Simulation summary

r²SCAN with hybrid band edges run on amorphous Al2Zn2O5 on 4H-SiC (remark: a learned potential made the glass; this method failed a lab check: barrier for electrons) finished: electron injection barrier = -0.526 eV
r²SCAN+rVV10 run on tetragonal Ga2AsP(001) [zincblende (100)] on top of monoclinic InGa3N4(010) [wurtzite (11-20)] finished: interface separation energy = 1.77 J m-2, minimum interfacial distance = 1.90 Å, interfacial dipole shift = -0.39 eV